{"formula": "Ti6GaGe", "sg": "P-6m2, #187", "case": "(0001) surface plane", "xc": "the study of adsorption in HSE06 (starting from r2SCAN's structures)", "remark": "on one of two sides that nearly tie", "hydrogen adsorption energy calculated with the HSE06 hybrid functional [eV]": -1.501}
{"formula": "Sn2Te3", "sg": "R-3m, #166", "case": "(0001) surface plane", "xc": "the study of adsorption in HSE06 (starting from r2SCAN's structures)", "hydrogen adsorption energy calculated with the HSE06 hybrid functional [eV]": 0.67}